Simulation summary

| compound | space group | system | method | remark | result |
|---|---|---|---|---|---|
| monoclinic hafnium oxide | P2$_1$/c | (Ti$_{\mathrm{Hf}}$ + C$_{\mathrm{O}}$) complex, most favourable atomic arrangement for each defect charge | DFT-HSE06 | not checked against measurements | relaxation volume in charge state +2 with the Fermi level at the valence band maximum -2.4 Å³; relaxation volume at charge +2, Fermi level at the bottom of the conduction band -2.3 Å³; dE_f/dε_∥ ((001) biaxial strain, tension positive, charge state +2, E$_F$ = E$_{VBM}$) 59 meV/%; first derivative of the defect formation energy with respect to tensile strain, [100] uniaxial stress, q = +2, Fermi level pinned at the top of the valence band 11 meV/% |
| a shorted capacitor of polar (Pca21) Hf0.5Zr0.5O2 (111) between N-ended MoN(0001) electrodes | - | 6 cation planes thick, ordered alloy, NiAs-type MoN strained to fit the film, abrupt single-domain model, polarization counted from cubic fluorite, at the interface that the polarization points toward | r2SCAN+rVV10 | not checked against measurements; the electrode is strained by up to 5.4%; an electrode reconstructed | distance between the film's outermost cation plane and the first electrode plane 2.17 Å; intralayer buckling of the electrode's 1st layer 0.18 Å; net charge of the nearer electrode half by Bader partitioning, normalised to interface area -3.40 e/nm²; average Bader charge of the film's outermost O atoms -1.07 e; largest outward offset of the film's O from its terminal cation layer 0.92 Å |
| isolated neutral Ar–Br atom pair | - | lowest electronic state found, classical scattering, repulsive part of the potential, vs. center-of-mass energy | scalar-relativistic LDA | not checked against measurements | transport cross-section σ$_{tr}$ at E = 100 eV 4.03 Å²; transport cross-section σ$_{tr}$ at E = 300 eV 2.37 Å²; transport cross-section σ$_{tr}$ at E = 1000 eV 1.14 Å²; transport cross-section σ$_{tr}$ at E = 3000 eV 0.548 Å² |
| amorphous SiO$_2$ with a methylated surface, used as a model of SiOCH, having 2.8 Si-CH$_3$ and 1.4 OH per square nanometer | - | reaction iPrOH → OiPr* + H* (by O-H scission, opening one of the surface's Si-O bonds; iPrOH = isopropanol), surface cell area 1.45 nm² | HSE06-D3(BJ)//r2SCAN+rVV10 | not checked against measurements; one patch of a glass that a learned potential made; the slab may have a lower form | reaction energy from the separated reactants to the adsorbed products -0.14 eV |